Computed values

trigonal Hf$_{2}$ZrSe$_{6}$ [P-31m], atomically thin sheet, layer count 1 by LDA -> conduction band minimum below the vacuum level 5.33 eV
(10-10)-oriented wurtzite LiI surface, d$_{slab}$ = 7.9 Å by PBE -> conduction band minimum below the vacuum level 2.12 eV; vs expt.: LiI (Fm-3m): electron affinity = 1.4 eV
monoclinic AgP$_{2}$SbSe$_{6}$ [C2], atomically thin sheet, 2 monolayers by PBE -> conduction band minimum below the vacuum level 4.09 eV
(010)-oriented orthorhombic ordered TiSn$_{0.5}$Ge$_{0.5}$O$_{4}$ surface [Immm], d$_{slab}$ = 9.8 Å by PBE -> conduction band minimum below the vacuum level 6.54 eV
(11-20)-oriented rhombohedral KNO$_{3}$ surface [R3m], d$_{slab}$ = 8.3 Å by PBE -> conduction band minimum below the vacuum level 3.02 eV
(010)-oriented orthorhombic ordered PbS$_{0.6}$Se$_{0.4}$ surface [Immm], d$_{slab}$ = 12.2 Å by HSEsol -> conduction band minimum below the vacuum level 3.19 eV
MgZnO2 [P4/mmm], (110) surface, 8.6 Å film by PBE -> conduction band minimum below the vacuum level 3.43 eV
TiSiN2O [Cc], (010) surface, 11.6 Å film by HSE06 -> conduction band minimum below the vacuum level 2.96 eV
GaAl4As5 [Imm2], (100) surface, 6.1 Å film by PBE -> conduction band minimum below the vacuum level 4.95 eV
(110)-oriented orthorhombic Si$_{2}$N$_{2}$O surface [Cmc2$_{1}$], d$_{slab}$ = 14.2 Å by RPBE -> conduction band minimum below the vacuum level 2.89 eV
(110)-oriented tetragonal ordered LiCl$_{0.5}$Br$_{0.5}$ surface [P4/mmm], d$_{slab}$ = 16.0 Å by PBE -> conduction band minimum below the vacuum level 1.53 eV
(110)-oriented cubic HgTe surface [F-43m], d$_{slab}$ = 11.5 Å by HSE06 -> conduction band minimum below the vacuum level 4.32 eV; vs expt.: HgTe (F-43m): electron affinity = 5.5 eV
KBiS2 [R-3m], (11-20) surface, 12.3 Å film by PBEsol -> conduction band minimum below the vacuum level 2.71 eV
(11-20)-oriented rhombohedral ordered Sn$_{0.5}$Ge$_{0.5}$Se$_{0.5}$Te$_{0.5}$ surface [R3m], d$_{slab}$ = 6.3 Å by optB88-vdW -> conduction band minimum below the vacuum level 4.41 eV
rhombohedral NaBiF4 [R-3m, #166], (11-20) slab, 6.0 Å thick by rSCAN -> conduction band minimum below the vacuum level 2.32 eV
(010)-oriented monoclinic Al$_{2}$GeSiO$_{7}$ surface [Cm], d$_{slab}$ = 11.8 Å by PBE -> conduction band minimum below the vacuum level 4.16 eV